Computed values

* Si-H-terminated α-cristobalite SiO2(101) (4.9 groups/nm²), (dimethylamino)trimethylsilane adsorbed, in-plane cell area 1.63 nm², pressure of the gas 10 Pa: transition-state theory on rev-vdW-DF2//r²SCAN+rVV10 (remark: not checked against measurements) log10 of the equilibrium fractional coverage by the intact molecule, ignoring reactions (250 °C) -10.0